rev-vdW-DF2 run on reaction MoH2Cp2* → MoH2(cyclo[CCHCHCHCH])(Cp)* + H* on Si-terminated tetragonal MoSi2(112) (remark: this method missed its lab check; the surface itself rearranges; the barrier may be too low, as DFT didn't follow the whole path; a much lower path may exist) finished: forward activation barrier from the adsorbed reactant = 1.29 eV, energy of the activated complex relative to the reactant in the gas phase = -0.05 eV
r2SCAN+rVV10//rev-vdW-DF2 run on *SiF₃N(CH₃)₂ → *N(CH₃)₂ + *SiF₃ on the Si-terminated (110) facet of Mo₃Si (remark: the same calculation in rev-vdW-DF2 missed its lab check; DFT didn't follow the whole path) finished: forward activation barrier from the adsorbed reactant = 0.33 eV, energy of the activated complex relative to the reactant in the gas phase = -0.36 eV
optB88-vdW//rev-vdW-DF2 run on reaction Ru(dmbd)(CO)3* → Ru(CH3C(CH)C(CH2)CH3)(CO)3* + H* on Ru(0001) precovered with 7.5 O per nm², 1.59 nm² cell, dmbd: 2,3-dimethylbutadiene (remark: the same calculation in rev-vdW-DF2 missed its lab check on clean surfaces' barriers; an adsorbed state may be short-lived) finished: forward activation barrier from the adsorbed reactant = 1.06 eV
rev-vdW-DF2 run on elementary step N₂H₄* → NH₂NH* + H* on β-Mo₂N(001) (Mo/N termination) (remark: this method missed its lab check) finished: forward activation barrier from the adsorbed reactant = 0.57 eV, energy of the activated complex relative to the reactant in the gas phase = -1.24 eV
RPBE//rev-vdW-DF2 run on reaction Ti(N(CH3)2)2(NH2)(Cp)* → Ti(N(CH3)2)(NH2)(Cp)* + N(CH3)2* on N/Ti-terminated TiN(100) (remark: the barrier may be too low, as DFT didn't follow the whole path) finished: forward activation barrier from the adsorbed reactant = 0.38 eV
rev-vdW-DF2 run on the reaction SiH3OC(CH3)(CHC(CH3)(O))* → acac* + SiH3* on Co/Si-terminated CoSi(100), acac: acetylacetonate (remark: this method missed its lab check; a lower, chelated state may have been missed; it probably has a faster way to split) finished: forward activation barrier from the adsorbed reactant = 1.09 eV
r2SCAN+rVV10//rev-vdW-DF2 run on elementary step BH₃* → BH₂* + H* on B-covered Mo(110) with 23.2 preadsorbed B atoms per nm², supercell area of 1.12 nm² (remark: the same calculation in rev-vdW-DF2 missed its lab check on clean surfaces' barriers) finished: forward activation barrier from the adsorbed reactant = 0.13 eV, energy of the activated complex relative to the reactant in the gas phase = -1.96 eV, coverage-induced shift of the transition-state energy from its clean-surface value, both relative to the gas phase = 0.86 eV
RPBE//rev-vdW-DF2 run on AlH₂(N(CH₃)₂)(a) → AlH(N(CH₃)₂)(a) + H(a) on RuAl (100) with Al termination finished: forward activation barrier from the adsorbed reactant = 0.84 eV, energy of the activated complex relative to the reactant in the gas phase = -0.97 eV
r2SCAN+rVV10//rev-vdW-DF2 run on the reaction cyclo[CH(SiCl)CHCHCHCH]* → cyclo[CH(Si)CHCHCHCH]* + Cl* on Si-terminated IrSi(011) (axes b < a < c) (remark: the same calculation in rev-vdW-DF2 missed its lab check; the saddle is mainly another motion than the bond's breaking) finished: forward activation barrier from the adsorbed reactant = 0.83 eV
rev-vdW-DF2 run on reaction Ni(iPr-amd)* → Ni* + iPr-amd* on Si-terminated NiSi2(111), iPr-amd: N,N'-diisopropylacetamidinate (remark: this method missed its lab check; the surface itself rearranges; the barrier may be too low, as DFT didn't follow the whole path) finished: forward activation barrier from the adsorbed reactant = 1.52 eV
r2SCAN+rVV10//rev-vdW-DF2 run on surface decomposition of SiHCl₂* to SiHCl* + Cl* on the Si termination of tetragonal-phase WSi₂(112) (remark: the same calculation in rev-vdW-DF2 missed its lab check; the surface itself rearranges) finished: forward activation barrier from the adsorbed reactant = 0.62 eV
r2SCAN+rVV10//rev-vdW-DF2 run on dissociation of adsorbed Al(N(CH₃)₂)Cl₂ into adsorbed AlCl₂ and adsorbed N(CH₃)₂ on Al/Rh-terminated RhAl(110) (remark: the same calculation in rev-vdW-DF2 missed its lab check) finished: forward activation barrier from the adsorbed reactant = 0.67 eV, energy of the activated complex relative to the reactant in the gas phase = -1.94 eV
rev-vdW-DF2 run on elementary step SiBrI* + * → SiBr* + I* on NbSi₂(101̄2) with Si termination (remark: this method missed its lab check; the saddle has no imaginary mode on a rigid slab; the surface itself rearranges; the top lies below the separated reactants or products) finished: forward activation barrier from the adsorbed reactant = -0.04 eV
optB88-vdW//rev-vdW-DF2 run on dissociation step *OCCHCO → *CHCO + *CO on the (0001) facet of Co (remark: the same calculation in rev-vdW-DF2 missed its lab check) finished: forward activation barrier from the adsorbed reactant = 0.47 eV
r2SCAN+rVV10//rev-vdW-DF2 run on elementary step SiFI₂* + * → SiI₂* + F* on CoSi₂(111) with Si termination (remark: the same calculation in rev-vdW-DF2 missed its lab check) finished: forward activation barrier from the adsorbed reactant = 0.53 eV
rev-vdW-DF2 run on fragmentation of surface-bound Ti(CH₂)Cl₃ into surface-bound TiCl₃ and CH₂ on the Si-terminated (021) plane of C49-type TiSi₂ (a shortest, b longest) (remark: this method missed its lab check) finished: forward activation barrier from the adsorbed reactant = 0.46 eV
optB88-vdW//rev-vdW-DF2 run on the reaction AlCl2* → AlCl* + Cl* on Ir(111) (remark: the same calculation in rev-vdW-DF2 missed its lab check) finished: forward activation barrier from the adsorbed reactant = 0.37 eV
optB88-vdW//rev-vdW-DF2 run on CH₃NCH(ads) → CH₃N(ads) + CH(ads) on Al-terminated theta-CuAl₂(001) (remark: the same calculation in rev-vdW-DF2 missed its lab check) finished: forward activation barrier from the adsorbed reactant = 1.01 eV
r2SCAN+rVV10//rev-vdW-DF2 run on reaction RhO(cod)* → RhO* + cod* on Rh(211), cod: 1,5-cyclooctadiene (remark: the same calculation in rev-vdW-DF2 missed its lab check; the slab's lower magnetic state isn't used) finished: forward activation barrier from the adsorbed reactant = 0.62 eV
optB88-vdW//rev-vdW-DF2 run on Al(CH₃CH(CH₂)CH₃)* → Al* + CH₃CH(CH₂)CH₃* on Al/Co-terminated CoAl(110) (remark: the same calculation in rev-vdW-DF2 missed its lab check) finished: forward activation barrier from the adsorbed reactant = 1.41 eV
optB88-vdW//rev-vdW-DF2 run on HN(CH₃)₂* dissociation to N(CH₃)₂* + H* on the HfN(100) surface exposing both Hf and N (remark: the same calculation in rev-vdW-DF2 missed its lab check; the program warned about an electronic state) finished: forward activation barrier from the adsorbed reactant = 0.94 eV, energy of the activated complex relative to the reactant in the gas phase = -0.36 eV
RPBE//rev-vdW-DF2 run on the reaction cyclo[C(CH3)CH2CH2CH2CH]* → cyclo[C(CH3)CH2CH2CHCH]* + H* on Si-terminated PtSi(011) (axes b < a < c) (remark: the saddle is mainly another motion than the bond's breaking) finished: forward activation barrier from the adsorbed reactant = 1.12 eV, energy of the activated complex relative to the reactant in the gas phase = 0.48 eV
rev-vdW-DF2 run on AlH(CH₃)₂Cl* dissociation to AlH(CH₃)₂* + Cl* on the NiAl(110) surface exposing both Al and Ni (remark: this method missed its lab check) finished: forward activation barrier from the adsorbed reactant = 0.36 eV
RPBE//rev-vdW-DF2 run on *Al(CH₃)BrCl → *AlBrCl + *CH₃ on the Al-terminated (110) facet of Al₃Ti finished: forward activation barrier from the adsorbed reactant = 0.37 eV, energy of the activated complex relative to the reactant in the gas phase = -0.59 eV
r2SCAN+rVV10//rev-vdW-DF2 run on elementary step SiF₃* + * → SiF₂* + F* on TaSi₂(101̄2) with Si termination (remark: the same calculation in rev-vdW-DF2 missed its lab check; the top lies below the separated reactants or products) finished: forward activation barrier from the adsorbed reactant = 0.22 eV
r2SCAN+rVV10//rev-vdW-DF2 run on the reaction Ta(NH2)F3* → Ta(HF)(NH)F2* on N-terminated ε-TaN(10-11) (remark: the same calculation in rev-vdW-DF2 missed its lab check) finished: forward activation barrier from the adsorbed reactant = 2.22 eV
rev-vdW-DF2 run on Ni(CO)* → Ni* + CO* on the Ni/Si-terminated NiSi(111) surface (remark: this method missed its lab check) finished: forward activation barrier from the adsorbed reactant = 1.33 eV
rev-vdW-DF2 run on reaction Rh(C2H4)2(Cp)* → Rh(cyclo[CCHCHCHCH])(C2H4)2* + H* on Si-terminated MnP-type RhSi(011) (axes b < a < c) (remark: this method missed its lab check) finished: forward activation barrier from the adsorbed reactant = 0.64 eV, energy of the activated complex relative to the reactant in the gas phase = -0.32 eV